Calculated properties

Au4 Pd3 Y1 (I4/mmm, No. 139) was studied in r²SCAN, where its partial DOS of Y 4d states at E_F per eV and Y atom equals 0.54, its partial DOS of Pd 4d states at E_F per eV and Pd atom equals 0.43 and its partial DOS of Au 5d states at E_F per eV and Au atom equals 0.15.

V2Mo3Cr4 (P-3m1) was studied in r²SCAN, where its partial DOS of V 3d states at E_F per eV and V atom equals 0.61, its partial DOS of Mo 4d states at E_F per eV and Mo atom equals 0.37 and its partial DOS of Cr 3d states at E_F per eV and Cr atom equals 0.40.

Al1 Nb4 Sb2 (I4/mcm, No. 140) was studied in r²SCAN, where its partial DOS of Nb 4d states at E_F per eV and Nb atom equals 0.41, its partial DOS of Al 3p states at E_F per eV and Al atom equals 0.016, its partial DOS of Sb 5s states at E_F per eV and Sb atom equals 0.009 and its partial DOS of Sb 5p states at E_F per eV and Sb atom equals 0.12.

Sc4CuAgGa2 (R-3m) was studied in r²SCAN, where its partial DOS of Sc 3d states at E_F per eV and Sc atom equals 0.83, its partial DOS of Cu 3d states at E_F per eV and Cu atom equals 0.10, its partial DOS of Ag 4d states at E_F per eV and Ag atom equals 0.069, its partial DOS of Ga 4s states at E_F per eV and Ga atom equals 0.007 and its partial DOS of Ga 4p states at E_F per eV and Ga atom equals 0.11.